Computed values

DFT (PBE) gives Cu3Al5 in Pmm2 (-2.25% uniaxial strain along [001]) a V/N of 14.4 Å^3/atom.
vdW-DF-C09 gives ScAgGe in P-62m a V/N of 18.1 Å^3/atom.
HSEsol gives α-PbO2-type GeO$_2$ a computed energy gap of 3.72 eV. Experiment gives GeO2 (amorphous) an optical gap of 5.6 eV (absorption edge, fused glass).
DFT (PBEsol) predicts that Ga$_2$AlAs$_3$ in P3m1 (in the Ga$_2$AlP$_3$ lattice) has a minimum optical phonon frequency ω$_{min}$ at the Γ point (imaginary modes negative) of 41.69 1/cm.